DFT results

Formula	System	Method	Remark	Core-level Al 2p3/2 binding energy (from the vacuum level of the adsorbate-free surface, calibrated to one measured line) [eV]
bare a-Al₂O₃	surface Al atom (bonded to 5 O; 2.4 Å below the adsorbate-free surface's top heavy atom) beside reacted AlMe2Cl (split into C2H6Al (on Al and O) and Cl (on Al)), 0.90 nm⁻² coverage	PBEsol ΔSCF on r2SCAN+rVV10 geometries	its lab check passed, but had no case like this; one small patch, and a learned potential made the glass; its calibration, in a metal, may not carry over; other products may be lower	79.82